non-crystalline GeSe2, one CH4 molecule, at the limiting aperture of a single model cell, centered 1.84 Å from the closest atom of the undeformed glass, with a nearest contact of 2.52 Å from diffusant H to network Se by PBE0-D3(BJ) on r2SCAN+rVV10 geometries (remark: not checked against measurements; a learned potential made the glass; the gas only turns or shifts at the saddle; the barrier is only a lower bound for its path; a lower path may be missing) → permeation barrier (highest point on the lowest-barrier path through the glass, relative to the free gas) 0.90 eV
reaction Si3H8* + Cl* → SiH3SiH2SiH2* + HCl* on Ru/Si-terminated CsCl-type RuSi(110) precovered with 7.2 Cl per nm², simulation cell of 0.97 nm² in the surface plane by harmonic transition-state theory on optB88-vdW//rev-vdW-DF2 (remark: the same calculation in rev-vdW-DF2 missed its lab check on clean surfaces' barriers; an adsorbed state may be short-lived; the surface itself rearranges; the layer rearranges into a higher form than its reference, and a lower one may exist; the barrier may be too high, as the path starts above the reactants' lowest state; the barrier may be too low, as DFT didn't follow the whole path) → log10 of the backward rate constant in site⁻¹ s⁻¹ at 300 °C and unit coverages 2.1
NbB2 (niobium diboride) (P6/mmm, #191), Sn diffusing interstitially by r²SCAN → Sn magnetic moment in the lowest-energy configuration 0 μ_B, ground-state relaxation volume 31.1 Å^3, shortest Sn-B distance in the lowest-energy state 2.10 Å, shortest Sn-Nb distance in the lowest-energy state 2.65 Å
Ga-Zn-O in the amorphous phase (Ga:Zn at. ratio 5:1), O atom (bonded to 3 Ga at 1.80 to 1.88 Å), no defects, quench #4 by LAK on r2SCAN geometries (remark: such values missed their lab check; a learned potential made the glass) → ¹⁷O QCC (C_Q) 4.36 MHz
the aqueous cleavage of the Ta-O bond of TaO(OH)2-OTaO(OH)2 (a cluster model of Ta2O5) by F⁻, no further explicit waters, etchant at 1 mol/L, a path on which the metal first binds the new group by r2SCAN-D4/SMD//B3LYP-D4 (remark: this method missed its lab check; the metal has fewer neighbors than in many solids, so may react far more easily than its film; the metal may hold too few waters; with so few waters the barrier may be far off; ωB97M-V's barriers on metals are below measured ones; forms with a further bridge, which can be much lower, were left out) → Gibbs free energy barrier at 25 °C (largest rise from the reactants or any preceding minimum) 74.5 kJ/mol, log10 of the per-bond transition state theory rate in s⁻¹ at 25 °C in 1 M etchant -0.3
atomic I adsorbed on Ir(111) precovered with 7.8 CO per nm², 1.03 nm² cell by r2SCAN+rVV10//rev-vdW-DF2 (remark: the same calculation in rev-vdW-DF2 missed its lab check on clean surfaces; the layer rearranges into a higher form than its reference, and a lower one may exist) → adsorption energy (negative values indicate binding) -2.95 eV, change in adsorption energy relative to the clean surface (positive = weaker binding) 0.40 eV
4H-SiC(11-20):H surface, reaction SiH2Cl2(g) + H* → SiH2Cl* + HCl(g) (exchange with a surface group; the molecule's Si atom gives one of its own H atoms to the leaving group, and takes the surface's) at a surface Si atom, periodic cell with a 1.07 nm² cross section by transition-state theory on rev-vdW-DF2//r2SCAN+rVV10 (remark: not checked against measurements; a lower path may exist) → common logarithm of the reaction rate in s⁻¹ per open site under 1 Torr of reactant gas at 1100 °C -4.7, common logarithm of the reaction rate in s⁻¹ per open site under 1 Torr of reactant gas at 1350 °C -3.4, common logarithm of the reaction rate in s⁻¹ per open site under 1 Torr of reactant gas at 1600 °C -2.4
monoclinic hafnium dioxide, N_{O}-Sn_{Hf}, charge +2, spin 1/2, on the O site with 3 Hf at a mean 2.08 Å, about C1 symmetry, nucleus: O with 1 N at 1.39 Å and 3 Hf at 2.25 to 2.28 Å, 1.39 Å from the atom with the most spin by HSE → ¹⁷O principal hyperfine coupling constant (smallest in magnitude) 6.62 MHz, ¹⁷O A-tensor eigenvalue of intermediate magnitude 10.4 MHz, ¹⁷O principal hyperfine coupling constant (largest in magnitude) -55.2 MHz, core-polarization contribution to the ¹⁷O isotropic hyperfine coupling constant 15.2 MHz